Ga$_5$ScN$_6$ (space group No. 8); HSE06 (remark: doubtful: it includes the strain energy of another functional's geometry); energy relative to the composition-weighted average of GaN and ScN in their F$\bar{4}$3m forms: 37.72 meV atom⁻¹